Computed values

We ran r²SCAN on an In atom (bonded to 5 O; 3.35 Å from the defect) at an O vacancy (charge 0; the missing O was bonded to 2 Ga and 1 Zn; nearest metals Zn at 1.6 Å, Ga at 1.8 Å, Ga at 1.8 Å, Zn at 3.2 Å and In at 3.4 Å) in amorphous InGaZnO4 (cooled at 270 K/ps) (remark: such values missed their lab check, which had only other elements; a learned potential made the glass) and found that its quadrupole coupling C_Q of ¹¹⁵In is 187 MHz and its field-gradient asymmetry η is 0.85.